First-principles data

the fourth intermediate in the aqueous cleavage of the Si-N bond of SiF3-NHSi(OH)3 (a cluster model of silicon nitride) by H3PO4 (3 further explicit waters, etchant at 1 mol/L, associative path; at this point: adduct) was studied in ωB97M-V/SMD//B3LYP-D4, where its Si-N WBO (bond to leaving group) equals 0.41, its charge of the central Si in Knizia's intrinsic atomic orbital scheme equals 1.93 e and its IAO charge on the leaving N equals -0.97 e.
TS1 of SiF3-N(CH3)SiH3 + H2O (Si–N scission, H3PO4-assisted, aqueous, SiCN cluster model) (3 further explicit waters, etchant at 1 mol/L, associative path; at this point: Si-O forms) was studied in ωB97M-V/SMD//B3LYP-D4, where its Si-N WBO (bond to leaving group) equals 0.82, its charge of the central Si in Knizia's intrinsic atomic orbital scheme equals 2.00 e, its IAO charge on the leaving N equals -1.04 e and its Wiberg bond index of the forming Si–O bond equals 0.18.
the first intermediate in the aqueous cleavage of the Si-N bond of SiCl(OH)2-NHSiH3 (a cluster model of nitride with leftover Cl) by water (helped by NH3) (3 further explicit waters, etchant at 1 mol/L, associative path; at this point: adduct) was studied in ωB97M-V/SMD//B3LYP-D4, where its Si-N WBO (bond to leaving group) equals 0.78, its charge of the central Si in Knizia's intrinsic atomic orbital scheme equals 1.77 e and its IAO charge on the leaving N equals -1.18 e.
the third TS of OH⁻-induced Si–N bond scission in aqueous Si(OH)3-NH2 (a molecular model of silicon nitride) (2 further explicit waters, etchant at 1 mol/L, associative path; at this point: H transfer) was studied in ωB97M-V/SMD//B3LYP-D4, where its Si-N WBO (bond to leaving group) equals 0.36, its charge of the central Si in Knizia's intrinsic atomic orbital scheme equals 1.84 e and its IAO charge on the leaving N equals -0.76 e.
the first transition state in the aqueous cleavage of the Si-N bond of SiF3-NHSiH3 (a cluster model of silicon nitride) by OH⁻ (1 further explicit water, etchant at 1 mol/L, associative path; at this point: Si-O forms and 2 H transfers) was studied in ωB97M-V/SMD//B3LYP-D4, where its Si-N WBO (bond to leaving group) equals 0.90, its charge of the central Si in Knizia's intrinsic atomic orbital scheme equals 2.04 e, its IAO charge on the leaving N equals -1.25 e and its Wiberg bond index of the forming Si–O bond equals 0.07.
the second TS of Si-N bond scission by H3PO4 in aqueous solution (Si(OH)3-NH2 cluster model of silicon nitride) (no further explicit waters, etchant at 1 mol/L, associative path; at this point: Si-N breaks) was studied in ωB97M-V/SMD//B3LYP-D4, where its Si-N WBO (bond to leaving group) equals 0.06, its charge of the central Si in Knizia's intrinsic atomic orbital scheme equals 1.95 e and its IAO charge on the leaving N equals -0.87 e.
Within ωB97M-V/SMD//B3LYP-D4, the second intermediate in the aqueous cleavage of the Si-N bond of Si(NHSiH3)2F-NHSiH3 (a cluster model of silicon nitride) by water (helped by acetic acid) (3 further explicit waters, etchant at 1 mol/L, associative path; at this point: adduct) is found to have a Si-N WBO (bond to leaving group) of 0.53, a charge of the central Si in Knizia's intrinsic atomic orbital scheme of 1.79 e, an IAO charge on the leaving N of -0.97 e and a Wiberg bond order of the new Si–O bond of 0.46.
Within ωB97M-V/SMD//B3LYP-D4, TS2 for Si–N bond cleavage in Si(NHSiH3)(NH2)2–NH2 (silicon nitride cluster model) by H2F3⁻ in water (3 further explicit waters, etchant at 1 mol/L, associative path; at this point: Si-N breaks and H transfer) is found to have a Si-N WBO (bond to leaving group) of 0.10, a charge of the central Si in Knizia's intrinsic atomic orbital scheme of 1.82 e and an IAO charge on the leaving N of -0.85 e.
the fourth transition state in the aqueous cleavage of the Si-N bond of SiCl(OH)2-NHSiH3 (a cluster model of nitride with leftover Cl) by F⁻ with NH4⁺ (3 further explicit waters, etchant at 1 mol/L, its parts already together, associative path; at this point: Si-N breaks) was studied in ωB97M-V/SMD//B3LYP-D4, where its Si-N WBO (bond to leaving group) equals 0.19, its charge of the central Si in Knizia's intrinsic atomic orbital scheme equals 1.77 e and its IAO charge on the leaving N equals -0.97 e.
Within ωB97M-V/SMD//B3LYP-D4, the first intermediate in the aqueous cleavage of the Si-N bond of SiF3-NHSiH3 (a cluster model of silicon nitride) by acid hydrolysis with H3O⁺ (6 further explicit waters, etchant at 1 mol/L, associative path; at this point: adduct) is found to have a Si-N WBO (bond to leaving group) of 0.76, a charge of the central Si in Knizia's intrinsic atomic orbital scheme of 1.98 e, an IAO charge on the leaving N of -1.18 e and a Wiberg bond order of the new Si–O bond of 0.56.
the SiF3-N(SiH3)2 Si3N4 model cluster at the second transition state of its Si-N bond hydrolysis in pure water (4 further explicit waters, in pure water, associative path; at this point: H transfer) was studied in ωB97M-V/SMD//B3LYP-D4, where its Si-N WBO (bond to leaving group) equals 0.72, its charge of the central Si in Knizia's intrinsic atomic orbital scheme equals 1.96 e and its IAO charge on the leaving N equals -1.33 e.
the second transition state in the aqueous cleavage of the Si-N bond of SiF3-N(CH3)SiH3 (a cluster model of SiCN) by H3PO4 (3 further explicit waters, etchant at 1 mol/L, associative path; at this point: H transfer) was studied in ωB97M-V/SMD//B3LYP-D4, where its Si-N WBO (bond to leaving group) equals 0.63, its charge of the central Si in Knizia's intrinsic atomic orbital scheme equals 1.98 e and its IAO charge on the leaving N equals -0.93 e.
the second transition state (TS2) on the pathway in which HF2⁻ attacks SiF3-N(CH3)2 (a cluster representing SiCN) in water and breaks its Si–N bond (3 further explicit waters, etchant at 1 mol/L, associative path; at this point: 2 H transfers) was studied in ωB97M-V/SMD//B3LYP-D4, where its Si-N WBO (bond to leaving group) equals 0.62, its charge of the central Si in Knizia's intrinsic atomic orbital scheme equals 2.01 e and its IAO charge on the leaving N equals -0.63 e.
the intermediate in the aqueous cleavage of the Si-N bond of Si(CH3)(OH)2-NHSiH3 (a cluster model of SiCN) by OH⁻ with N(CH3)4⁺ (3 further explicit waters, etchant at 1 mol/L, its parts already together, associative path; at this point: adduct) was studied in ωB97M-V/SMD//B3LYP-D4, where its Si-N WBO (bond to leaving group) equals 0.73, its charge of the central Si in Knizia's intrinsic atomic orbital scheme equals 1.72 e and its IAO charge on the leaving N equals -1.17 e.
Within ωB97M-V/SMD//B3LYP-D4, the fourth transition state in the aqueous cleavage of the Si-N bond of Si(NHSiH3)(NH2)2-NH2 (a cluster model of silicon nitride) by two HF (3 further explicit waters, etchant at 1 mol/L, its parts already together, associative path; at this point: H transfer) is found to have a Si-N WBO (bond to leaving group) of 0.42, a charge of the central Si in Knizia's intrinsic atomic orbital scheme of 1.77 e and an IAO charge on the leaving N of -0.75 e.
Within ωB97M-V/SMD//B3LYP-D4, the first transition state in the aqueous cleavage of the Si-N bond of Si(CH2SiH3)(OH)2-NHSiH3 (a cluster model of SiCN) by HF with HCl (3 further explicit waters, etchant at 1 mol/L, its parts already together, associative path; at this point: Si-F forms) is found to have a Si-N WBO (bond to leaving group) of 0.52, a charge of the central Si in Knizia's intrinsic atomic orbital scheme of 1.77 e, an IAO charge on the leaving N of -0.94 e and a Wiberg bond index of the forming Si–F bond of 0.14.
Within ωB97M-V/SMD//B3LYP-D4, the third transition state in the aqueous cleavage of the Si-N bond of Si(NH2)2(OH)-NHSiH3 (a cluster model of silicon nitride) by F⁻ (2 further explicit waters, etchant at 1 mol/L, associative path; at this point: Si-N breaks and H transfer) is found to have a Si-N WBO (bond to leaving group) of 0.21, a charge of the central Si in Knizia's intrinsic atomic orbital scheme of 1.82 e and an IAO charge on the leaving N of -0.97 e.
the first intermediate in the wet F⁻ etch of silicon nitride, cleaving the Si-N bond of the cluster model SiF3-N(SiH3)2 in aqueous solution (1 further explicit water, etchant at 1 mol/L, associative path; at this point: adduct) was studied in ωB97M-V/SMD//B3LYP-D4, where its Si-N WBO (bond to leaving group) equals 0.73, its charge of the central Si in Knizia's intrinsic atomic orbital scheme equals 2.00 e and its IAO charge on the leaving N equals -1.34 e.
the first intermediate in the aqueous cleavage of the Si-N bond of SiF2-NH in the ring SiF2NH(SiH2NH)3 (a cluster model of silicon nitride) by water (3 further explicit waters, in pure water, associative path; at this point: adduct) was studied in ωB97M-V/SMD//B3LYP-D4, where its Si-N WBO (bond to leaving group) equals 0.77, its charge of the central Si in Knizia's intrinsic atomic orbital scheme equals 1.87 e, its IAO charge on the leaving N equals -1.19 e and its Wiberg bond order of the new Si–O bond equals 0.40.